| Crystal | Space group | System | Method | Result |
|---|---|---|---|---|
| orthorhombic Ni₂AuIn₃ | Cccm | - | PBE | DOS near E_F (about ±0.4 eV) 0.445 states/eV per atom |
| monoclinic TiTa₃O₈ | P2/m | - | PBEsol | DOS near E_F (about ±0.4 eV) 0.448 states/eV per atom; spin polarisation in the vicinity of the Fermi level 14.51 %; largest on-site spin moment 0.310 Bohr magnetons |
| rhombohedral Ti₃W₃Ru₇ | R3m | +1.2% (0001) biaxial strain | PBEsol | DOS near E_F (about ±0.4 eV) 1.207 states/eV per atom; strain energy per atom 5.243 meV per atom; direction-averaged in-plane stress σ_ip (positive for tension) 4.952 GPa |
| CuIn2Al3O8 | Cm | +1.6% biaxial strain in the (001) plane, other dimensions held | PBE | DOS near E_F (about ±0.4 eV) 0.113 states/eV per atom; spin polarisation in the vicinity of the Fermi level -24.79 %; largest on-site spin moment 0.104 Bohr magnetons; strain energy per atom 5.942 meV per atom; direction-averaged in-plane stress σ_ip (positive for tension) 5.418 GPa |